Computed values

Crystal  Functional  Remark  Minimum energy thermochemically required for the reaction at 0 K [eV]
the gas-phase dissociative electron attachment e⁻ + GeMe2(NH2)2 → GeMe(NH2)2⁻ + CH3  PBE0-D3(BJ)//ωB97X-D3(BJ)  not checked against measurements  1.98